Calculated properties

When Cu2Ga6As3PTe4 (Fmm2) is calculated with HSE06, the mean bond length at the P site for 4-fold coordination is 2.411 Å. We ran HSE06 on Al8Sb3P5 (C2, no. 5) and found that its mean bond length at the P site for 4-fold coordination is 2.415 Å and its mean bond length at the Sb site for 4-fold coordination is 2.602 Å. When CuGa3AsPTe2 (I212121, no. 24) is calculated with HSE06, the mean bond length at the P site for 4-fold coordination is 2.407 Å. When In2Ga6As6BiP (Pm) is calculated with r²SCAN, the mean bond length at the P site for 4-fold coordination is 2.492 Å and the mean bond length at the Bi site for 4-fold coordination is 2.734 Å. When Zn2Ge2Sb3P (C2, no. 5) is calculated with r²SCAN, the mean bond length at the P site for 4-fold coordination is 2.372 Å and the mean bond length at the Sb site for 4-fold coordination is 2.640 Å. We ran r²SCAN on In6Al2Sb3P3As2 (Cm, no. 8) and found that its mean bond length at the P site for 4-fold coordination is 2.567 Å and its mean bond length at the Sb site for 4-fold coordination is 2.735 Å. We ran PBEsol on Th2PAsO (P2/m, no. 10) and found that its mean bond length at the P site for 4-fold coordination is 2.731 Å. When Fe2As2SbP (C2/m, no. 12) is calculated with r²SCAN, the mean bond length at the P site for 4-fold coordination is 2.366 Å and the mean bond length at the Sb site for 4-fold coordination is 2.491 Å. When CdSnAsP (I212121) is calculated with r²SCAN, the mean bond length at the P site for 4-fold coordination is 2.551 Å.